compound & theory & remark & work of separation to the crystal's plain, relaxed faces [J/m²] \\
\hline
Σ11 (332)[1-10] symmetric tilt grain boundary in rock-salt HfN & r²SCAN & not checked against measurements; may depend on the cell's size & 3.38 \\